1. Li4Ca3Si2N6 [C2/m]: GW (G0W0@r2SCAN) computed E_g (direct) 4.39 eV, Z factor at the valence band edge 0.78, QP renormalization factor Z_CBM 0.82
2. Bi3O4Cl [#15]: GW (G0W0@r2SCAN) computed E_g (direct) 4.10 eV, Z factor at the valence band edge 0.77, QP renormalization factor Z_CBM 0.82, computed band gap with SOC 3.75 eV, computed direct band gap with SOC 3.83 eV; vs expt.: optical gap = 2.79 eV (powder, indirect)
3. K2CaZr(C2O4)4·8H2O [I-4]: HSE06 computed E_g (direct) 4.93 eV, computed band gap with SOC 4.91 eV
4. NiP2Se6 [#5]: HSE06 computed E_g (direct) 0.91 eV, computed band gap with SOC 0.61 eV
5. Cs2ThB2O6 [#166]: HSE06 computed E_g (direct) 5.80 eV, computed band gap with SOC 5.80 eV, computed direct band gap with SOC 5.80 eV
6. CdHCl [#14]: HSE06 computed E_g (direct) 2.66 eV, computed band gap with SOC 2.48 eV
7. HgAuO2 [P-1]: r²SCAN computed E_g (direct) 0.94 eV, computed band gap with SOC 0.57 eV
8. PtNa2C2 [#164]: HSE06 computed E_g (direct) 1.00 eV, computed band gap with SOC 0.61 eV, computed direct band gap with SOC 0.76 eV
9. Sr2SiTe2Se2 [#11]: HSE06 computed E_g (direct) 1.98 eV, computed band gap with SOC 1.58 eV, computed direct band gap with SOC 1.89 eV
10. half-Heusler HfRhAs [F-43m]: HSE06 computed E_g (direct) 0.99 eV, computed band gap with SOC 0.98 eV, computed direct band gap with SOC 0.98 eV
11. Ag3PtF7 [Cm]: HSE06 computed E_g (direct) 3.00 eV, computed band gap with SOC 2.73 eV, computed direct band gap with SOC 2.94 eV
12. Al2BiSe4 [#126]: HSE06 computed E_g (direct) 3.06 eV, computed band gap with SOC 2.13 eV, computed direct band gap with SOC 2.17 eV
13. C11H14ClN3O [P21]: HSE06 computed E_g (direct) 4.14 eV, computed band gap with SOC 4.14 eV
14. ScCuTe2 [#160]: HSE06 computed E_g (direct) 1.43 eV, computed band gap with SOC 0.40 eV, computed direct band gap with SOC 1.15 eV
15. Ti3O5(SeO3) [P1]: HSE06 computed E_g (direct) 4.16 eV, computed band gap with SOC 3.94 eV
16. WBiNaTeO8 [#82]: HSE06 computed E_g (direct) 4.37 eV, computed band gap with SOC 3.95 eV, computed direct band gap with SOC 4.09 eV
17. YAsS3 [Ama2]: HSE06 computed E_g (direct) 2.33 eV, computed band gap with SOC 2.33 eV
18. C15H13Br3N2O3 [#2]: r2SCAN+rVV10 computed E_g (direct) 2.31 eV
19. ScGeSbO6 [P42nm]: HSE06 computed E_g (direct) 3.79 eV, computed band gap with SOC 3.80 eV, computed direct band gap with SOC 3.80 eV
20. stillwellite-type lead borophosphate: HSE06 computed E_g (direct) 6.16 eV, computed band gap with SOC 5.47 eV, computed direct band gap with SOC 5.55 eV
21. CrNaCs2Br6 [#164]: r2SCAN+U+rVV10 computed E_g (direct) 2.27 eV
22. Ag2CeTl2Te4 [#12]: HSE06 computed E_g (direct) 1.06 eV, computed band gap with SOC 0.58 eV, computed direct band gap with SOC 0.88 eV
23. Tl3KRb2Br6 [#12]: HSE06 computed E_g (direct) 4.13 eV, computed band gap with SOC 3.91 eV, computed direct band gap with SOC 3.91 eV
24. FeYSbO6 [#149]: HSE06 computed E_g (direct) 1.88 eV, computed band gap with SOC 1.74 eV
25. TaSnBiO6 [#163]: HSE06 computed E_g (direct) 3.27 eV, computed band gap with SOC 3.02 eV, computed direct band gap with SOC 3.02 eV
26. C18H8CuF4N2O4 [#2]: HSE06 computed E_g (direct) 3.79 eV
27. C18H13BrN2O [#2]: HSE06 computed E_g (direct) 3.74 eV, computed band gap with SOC 3.61 eV
28. KNpS2O8 [#2]: HSE06 computed E_g (direct) 4.12 eV
29. C23H13Cl2NO [#2]: HSE06 computed E_g (direct) 2.25 eV, computed band gap with SOC 2.25 eV
30. Al3YC3 [#194]: HSE06 computed E_g (direct) 1.71 eV, computed band gap with SOC 0.60 eV
31. Sc3SeBr7 [#156]: HSE06 computed E_g (direct) 3.46 eV, computed band gap with SOC 3.31 eV, computed direct band gap with SOC 3.32 eV
32. LaNaFr2Br6 [#225]: HSE06 computed E_g (direct) 5.46 eV, computed band gap with SOC 5.35 eV, computed direct band gap with SOC 5.35 eV